{"compound": "OH-terminated amorphous Al2O3 (7.2 OH nm⁻²)", "system": "tetrakis(dimethylamido)hafnium adsorbed on a full inhibitor layer of butylphosphonic acid (bound by BuPO3H2 + OH* → PC4H10O3* + H2O; 5.4 per nm²), slab cell with a surface area of 1.11 nm²", "method": "optB88-vdW//r2SCAN+rVV10", "remark": "not checked against measurements; one patch of a glass that a learned potential made; the reference layer relaxed to a lower form; the slab has a lower form", "molecular adsorption energy (negative if bound) [eV]": -0.94}